Computed values

At the r2SCAN level, the (100) facet of rock-salt hafnium carbide shows an adsorption energy of H by r2SCAN of -0.52 eV, an adsorption energy of CH3 by r2SCAN of 0.51 eV and an adsorption energy of H less that of CH3 by r2SCAN of -1.03 eV.

According to r2SCAN, the (20-1) facet of tungsten diarsenide (WAs2) (C2/m, No. 12) has an adsorption energy of H by r2SCAN of -0.18 eV, an adsorption energy of N by r2SCAN of 0.30 eV and an adsorption energy of H less that of N by r2SCAN of -0.479 eV.

At the r2SCAN level, the (001) facet of WIr2 (Cmcm, No. 63) (slab: large) shows an adsorption energy of H by r2SCAN of -0.72 eV, an adsorption energy of OH by r2SCAN of -0.893 eV and an adsorption energy of H less that of OH by r2SCAN of 0.18 eV.

At the r2SCAN level, the (110) surface of Li2Rh3B2 (Pbam) shows an adsorption energy of H by r2SCAN of -0.88 eV, an adsorption energy of S by r2SCAN of -2.658 eV and an adsorption energy of H less that of S by r2SCAN of 1.78 eV.